Calculated properties

With PBE0-D3(BJ)/SMD//B3LYP-D4, we obtain for the conversion of HOCl and GeH(OH)2(SiH3) to HCl and GeH(OH)2(OSiH3) in an aqueous medium (in pure water, 1 M undissociated molecules, continuum solvation only) (remark: checked against only a few measurements) a Gibbs free energy of reaction at 25 °C of -351.1 kJ mol⁻¹.
Calculations on the conversion of SiHF2(SiH3) and S(O)2(OH)(OOH) to SiHF2(OSiH3) and H2SO4 in an aqueous medium (in pure water, 1 M undissociated molecules, continuum solvation only) with DLPNO-CCSD(T)/CBS//B3LYP-D4 plus ωB97M-V/SMD solvation (remark: checked against only a few measurements) yield a Gibbs free energy of reaction at 25 °C of -583.8 kJ mol⁻¹.
With DLPNO-CCSD(T)/CBS//B3LYP-D4 plus ωB97M-V/SMD solvation, we obtain for the aqueous reaction HF + SiF3(PH2) → SiF4 + PH3 (undissociated molecules at 1 mol/L in pure water, no explicit solvent) (remark: checked against only a few measurements; the continuum hydrates HF too weakly) a Gibbs free energy of reaction at 25 °C of -106.9 kJ mol⁻¹.
With ωB97M-V/C-PCM//B3LYP-D4, we obtain for the aqueous reaction H2O + AlCl2(SbH2)(H2O) → AlCl2(OH)(H2O) + SbH3 (undissociated molecules at 1 mol/L in pure water, no explicit solvent) (remark: checked against only a few measurements) a Gibbs free energy of reaction at 25 °C of -85.9 kJ mol⁻¹.
Calculations on the conversion of H2O and SiF2(OH)(GeH3) to SiF2(OH)2 and GeH4 in an aqueous medium (in pure water, 1 M undissociated molecules, continuum solvation only) with ωB97M-V/C-PCM//B3LYP-D4 (remark: checked against only a few measurements) yield a Gibbs free energy of reaction at 25 °C of -114.9 kJ mol⁻¹.
With ωB97M-V/C-PCM//B3LYP-D4, we obtain for the aqueous reaction HF + Al(OH)2(NHAlCl2(H2O))(H2O) → Al(OH)2(NH2)(H2O) + AlFCl2(H2O) (undissociated molecules at 1 mol/L in pure water, no explicit solvent) (remark: checked against only a few measurements) a Gibbs free energy of reaction at 25 °C of -68.4 kJ mol⁻¹.
Calculations on the aqueous reaction H2O2 + SiH2(OH)(GeH3) → H2O + SiH(OH)2(GeH3) (undissociated molecules at 1 mol/L in pure water, no explicit solvent) with ωB97M-V/SMD//B3LYP-D4 (remark: checked against only a few measurements) yield a Gibbs free energy of reaction at 25 °C of -437.7 kJ mol⁻¹ and a ΔrE (electronic) of -455.9 kJ mol⁻¹.
Calculations on the conversion of H2O and SiH2(OH)2 to SiH(OH)3 and H2 in an aqueous medium (in pure water, 1 M undissociated molecules, continuum solvation only) with DLPNO-CCSD(T)/CBS//B3LYP-D4 plus ωB97M-V/SMD solvation (remark: checked against only a few measurements) yield a Gibbs free energy of reaction at 25 °C of -90.5 kJ mol⁻¹.
Calculations on the aqueous reaction H3PO4 + Sc(OH)2(NHScF2(H2O))(H2O) → ScF2(OP(O)(OH)2)(H2O) + Sc(OH)2(NH2)(H2O) (undissociated molecules at 1 mol/L in pure water, no explicit solvent) with DLPNO-CCSD(T)/CBS//B3LYP-D4 plus ωB97M-V/SMD solvation (remark: checked against only a few measurements) yield a Gibbs free energy of reaction at 25 °C of -96.4 kJ mol⁻¹.
Calculations on the conversion of Cl2 and SiH(OSiH3)3 to HCl and SiCl(OSiH3)3 in an aqueous medium (in pure water, 1 M undissociated molecules, continuum solvation only) with ωB97M-V/SMD//B3LYP-D4 (remark: checked against only a few measurements) yield a Gibbs free energy of reaction at 25 °C of -286.5 kJ mol⁻¹ and a ΔrE (electronic) of -286.7 kJ mol⁻¹.
Calculations on the aqueous reaction HF + H12Si6 (SMILES [SiH2]1[SiH2][SiH2][SiH2][SiH2][SiH2]1) → SiH2F(SiH2SiH2SiH2SiH2SiH3) (in pure water, 1 M undissociated molecules, continuum solvation only) with ωB97M-V/SMD//B3LYP-D4 (remark: checked against only a few measurements; the continuum hydrates HF too weakly) yield a Gibbs free energy of reaction at 25 °C of -72.6 kJ mol⁻¹ and a ΔrE (electronic) of -103.3 kJ mol⁻¹.
Calculations on the aqueous reaction H2O + Si(OH)3(OSc(OH)2(H2O)) → Si(OH)4 + Sc(OH)3(H2O) (undissociated molecules at 1 mol/L in pure water, no explicit solvent) with ωB97M-V/SMD//B3LYP-D4 (remark: checked against only a few measurements) yield a Gibbs free energy of reaction at 25 °C of 18.2 kJ mol⁻¹ and a ΔrE (electronic) of 45.7 kJ mol⁻¹.
Calculations on the aqueous reaction HCl + In(OH)2(OInCl2(H2O))(H2O) → InCl3(H2O) + In(OH)3(H2O) (undissociated molecules at 1 mol/L in pure water, no explicit solvent) with LC-ωPBE-D3(BJ)/SMD//B3LYP-D4 (remark: checked against only a few measurements) yield a Gibbs free energy of reaction at 25 °C of -33.4 kJ mol⁻¹.
With LC-ωPBE-D3(BJ)/SMD//B3LYP-D4, we obtain for the aqueous reaction H2O2 + Ge(OH)(GeH3)2(OGeH3) → Ge(OH)(OOH)(GeH3)2 + GeH3(OH) (undissociated molecules at 1 mol/L in pure water, no explicit solvent) (remark: checked against only a few measurements) a Gibbs free energy of reaction at 25 °C of 5.9 kJ mol⁻¹.
Calculations on the conversion of CH3C(O)OOH and SiH(CH3)3 to CH3COOH and Si(OH)(CH3)3 in an aqueous medium (in pure water, 1 M undissociated molecules, continuum solvation only) with DLPNO-CCSD(T)/CBS//B3LYP-D4 plus ωB97M-V/SMD solvation (remark: checked against only a few measurements) yield a Gibbs free energy of reaction at 25 °C of -447.2 kJ mol⁻¹.
With PBE0-D3(BJ)/SMD//B3LYP-D4, we obtain for the conversion of HOCl and Ge(SiH3)4 to HCl and Ge(SiH3)3(OSiH3) in an aqueous medium (in pure water, 1 M undissociated molecules, continuum solvation only) (remark: checked against only a few measurements) a Gibbs free energy of reaction at 25 °C of -294.5 kJ mol⁻¹.
With ωB97M-V/SMD//B3LYP-D4, we obtain for the conversion of S(O)2(OH)(OOH) and SiH(GeH3)3 to H2SO4 and Si(OH)(GeH3)3 in an aqueous medium (in pure water, 1 M undissociated molecules, continuum solvation only) (remark: checked against only a few measurements) a Gibbs free energy of reaction at 25 °C of -419.1 kJ mol⁻¹ and a ΔrE (electronic) of -423.9 kJ mol⁻¹.
Calculations on the aqueous reaction HF + [SiF3(OAl(OH)3)]⁻ → SiF4 + [Al(OH)4]⁻ (undissociated molecules at 1 mol/L in pure water, no explicit solvent) with PBE0-D3(BJ)/SMD//B3LYP-D4 (remark: checked against only a few measurements; the continuum hydrates HF too weakly; continuum solvation is poor at so high a charge) yield a Gibbs free energy of reaction at 25 °C of 31.1 kJ mol⁻¹.
Calculations on the conversion of H2O and SiF(OH)(GeH3)2 to SiF(OH)2(GeH3) and GeH4 in an aqueous medium (in pure water, 1 M undissociated molecules, continuum solvation only) with PBE0-D3(BJ)/SMD//B3LYP-D4 (remark: checked against only a few measurements) yield a Gibbs free energy of reaction at 25 °C of -96.6 kJ mol⁻¹.
Calculations on the conversion of Si(OH)2(NH2)(NHSiH3) and H2O2 to SiH3(NH2) and Si(OH)2(NH2)(OOH) in an aqueous medium (in pure water, 1 M undissociated molecules, continuum solvation only) with ωB97M-V/C-PCM//B3LYP-D4 (remark: checked against only a few measurements) yield a Gibbs free energy of reaction at 25 °C of -22.9 kJ mol⁻¹.
Calculations on the conversion of NH2OH and SiH2(GeH3)2 to SiH(GeH3)2(ONH2) and H2 in an aqueous medium (in pure water, 1 M undissociated molecules, continuum solvation only) with PBE0-D3(BJ)/SMD//B3LYP-D4 (remark: checked against only a few measurements) yield a Gibbs free energy of reaction at 25 °C of -28.1 kJ mol⁻¹.
With DLPNO-CCSD(T)/CBS//B3LYP-D4 plus ωB97M-V/SMD solvation, we obtain for the conversion of NH2OH and SiH(GeH3)3 to SiH(GeH3)2(ONH2) and GeH4 in an aqueous medium (in pure water, 1 M undissociated molecules, continuum solvation only) (remark: checked against only a few measurements) a Gibbs free energy of reaction at 25 °C of -38.1 kJ mol⁻¹.
Calculations on the conversion of HCl and AlCl2(NH2)(H2O) to NH3 and AlCl3(H2O) in an aqueous medium (in pure water, 1 M undissociated molecules, continuum solvation only) with PBE0-D3(BJ)/SMD//B3LYP-D4 (remark: checked against only a few measurements) yield a Gibbs free energy of reaction at 25 °C of 7.2 kJ mol⁻¹.
Calculations on the aqueous reaction SiH2(NH2)(SiH3) + H2O2 → SiH2(NH2)(OSiH3) + H2O (undissociated molecules at 1 mol/L in pure water, no explicit solvent) with PBE0-D3(BJ)/SMD//B3LYP-D4 (remark: checked against only a few measurements) yield a Gibbs free energy of reaction at 25 °C of -506.9 kJ mol⁻¹.